First-principles data

tetragonal SiZr2 (space group I4/mcm), (101) surface plane, 10.3 Å thin film / DFT-LDA (remark: doubtful: it includes the strain energy of another functional's geometry) / surface formation energy 2.4 J/m²
NbWO4, (100) film, about 10 Å thick ({110} on the underlying tetragonal axes), with Se for the outermost O / r²SCAN / electron work function 4.7 eV
orthorhombic GeNiRu3Si (space group Pmn21) / MACE-MPA-0 (machine-learned potential) / E_form -0.3 eV per atom
Fe8S4SeTe3, two-dimensional structure / rSCAN (remark: doubtful: it includes the strain energy of another functional's geometry) / ΔE_mix vs. isostructural 2D Fe2SSe and 2D Fe2STe -0.304 meV per atom
4H-Ag, (0001) surface plane, 4.7 Å thin film / GGA-PBEsol / electron work function 4.5 eV; vs measured: Ag (Fm-3m): work function = 4.7 eV (mean of literature values)
Co2TiSnO6 (space group R3) / PBE+rVV10L (remark: doubtful: it includes the strain energy of another functional's geometry) / alloy formation enthalpy from the R-3 parent compounds CoTiO3 and CoSnO3 28.14 meV per atom
hexagonal NbSe2 (space group P63/mmc), two-dimensional structure, number of layers: 3 / PBE+D3(BJ) / mean nearest-neighbour distance 2.596 Å / separation of the outermost nuclei along the surface normal 16.05 Å / mean interlayer distance 6.335 Å
tetragonal Al2As5Ga2In (space group I-4m2), (100) surface plane, 8.1 Å thin film / revPBE+D3(BJ) / calculated direct band gap 1.248 eV
body-centered cubic Ta, (110) surface plane, 13.9 Å thin film / DFT-LDA / electron work function 5.0 eV; vs measured: work function = 4.82 eV (bcc, single crystal, (110) face)
HfMoN2 (space group P-6m2), (11-20) surface, 8.9 Å film / SevenNet-l3i5 (machine-learned potential) / surface formation energy 1.5 J/m²
orthorhombic ClFOPb2 (space group Cmme), (110) surface plane, 5.3 Å thin film / HSE / IP 6.2 eV
HfNbN2 (space group P-3m1), neutral Hf vacancy, 32-atom cell / DFT-LDA / mean radial displacement of the defect's first coordination shell (positive outward) 0.065 Å / greatest distance moved by any host atom 0.069 Å
monoclinic As3Ga5Sb2 (space group Cm), neutral Ga on the Sb site (site 2 of 2), 30-atom supercell, referenced to the pure elements / r²SCAN / E_f 1.4 eV
tetragonal Ca2MnO6Ti (space group P4/mmm) / WC / net magnetization 0.3 μB/atom
Pt, (111) surface plane, 9.2 Å thin film / PET-OMAD-S (machine-learned potential) / surface formation energy 1.6 J/m²; vs measured: Pt (Fm-3m): mean surface energy = 2.28 J/m² (solid at melting point)
orthorhombic In2PtSr (space group Cmcm), (001) surface plane, 12.0 Å thin film / GGA-PBEsol (remark: doubtful) / density of states within about 0.2 eV of the Fermi energy 0.555 states/eV per atom